DFT results

trigonal Li2HfAs2 in P-3m1 by r²SCAN → formation energy -1.0 eV/atom
tetragonal Cu3BrCl2 in P42/mmc by r2SCAN+rVV10 → density 3.77 g/cm³, energy above competing phases 143 meV/atom, cohesive energy 3.11 eV/atom
Li2ThO3 in Cmmm by r²SCAN → volume 14 Å³/atom
orthorhombic CoCrO3 in Pnma by r2SCAN+U → largest atomic moment 2.61 μB, magnetisation 0.25 T, size of the spin polarisation at Fermi level 100 %, lead of parallel spins over the best other order -69 meV per magnetic atom
LuHfTaO6 in Imm2 by HSE06 → calculated least direct gap 4.13 eV
monoclinic Rb6V11O28 in Pm by r2SCAN+U → calculated least direct gap 0.92 eV
MgSn2F6 in P21/c by r²SCAN → volume 19 Å³/atom
hexagonal KNiBr3 in P63/mmc by r2SCAN+rVV10 → volume 27 Å³/atom
monoclinic LiCo2AsO6 in C2/m, treated as non-magnetic by r2SCAN+U → volume 10 Å³/atom
hexagonal Ta4SiC3 in P63/mmc by GGA-PBE → density 13.06 g/cm³, energy above competing phases 47 meV/atom, cohesive energy 8.14 eV/atom, states at Fermi level 0.45 per eV per atom
AgZnAsS4 in I-4 by r²SCAN → formation energy -0.3 eV/atom
orthorhombic SrBiO2Br in Cmcm by G₀W₀@r2SCAN (with r2SCAN's spin-orbit coupling added) → calculated least direct gap by G0W0 with spin-orbit coupling 4.80 eV, calculated excess of the least direct gap over the band gap by G0W0 with spin-orbit coupling 0.07 eV
hexagonal Hf2Zr in P6/mmm by r²SCAN → calculated band gap 0.0 eV
tetragonal K3Pb2F11 in I4/mmm by r²SCAN → density 4.12 g/cm³, cohesive energy 3.61 eV/atom
monoclinic BaAl4Se7 in Pc by r2SCANh → calculated band gap 3.5 eV
Ge3SbI5 in P3m1 by r2SCAN+rVV10 → volume 35 Å³/atom